{"compound": "Ti₄Ta₄Se₃S", "space_group": "I4mm, #107", "method": "LDA", "remark": "doubtful: it includes the strain energy of another functional's geometry", "energy of mixing from TiTaSe and TiTaS in the P4/nmm structure [meV/atom]": 3.382}